Computed values

r2SCAN predicts that hafnium zirconium phosphide (HfZrP₂) (P-3m1) has an optical reflectivity R at 450 nm of 41 %, an optical reflectivity R at 550 nm of 52 %, an optical reflectivity R at 633 nm of 54 % and an optical reflectivity R at 650 nm of 54 %. r2SCAN gives huntite-type YGa₃(BO₃)₄ a conduction-band density-of-states effective mass of 0.60 mₑ, an effective density of states in the conduction band at 300 K of 1.2e+19 cm^-3, a gap to the next-higher conduction band of 0.54 eV, a mh of 5.2 mₑ, a DOS effective mass m*_DOS (holes) of 7.9 mₑ and an effective density of states in the valence band at 300 K of 5.6e+20 cm^-3. r2SCAN+SOC gives NZP-type SrTi₄(PO₄)₆ a band gap Eg including spin-orbit coupling (r2SCAN) of 3.37 eV. r2SCAN gives MgRh3In2 (P4/mmm) a spectral width of the indefinite-permittivity range of 0.00 eV and a ⟨ε2^inter⟩ (800–2500 nm) of 25. r2SCAN predicts that ytterbium copper germanide (YbCu₂Ge₂) (I4/mmm) has an optical reflectivity R at 450 nm of 40 %, an optical reflectivity R at 550 nm of 45 %, an optical reflectivity R at 633 nm of 44 % and an optical reflectivity R at 650 nm of 44 %. r2SCAN+U predicts that AuU(PO₄)₂ (C2/m) has an electron effective mass me* along the a direction of 2.5 mₑ and an effective electron mass in the b direction of 6.3 mₑ. r2SCAN+U gives Ba₅Co₅O₁₃F (Cc) a VB1–VB2 splitting in the spin channel of the VBM of 0.07 eV. r2SCAN predicts that intermetallic ZrNi₆Ga (P4/mmm) has an atomic volume of 12 Å3/atom.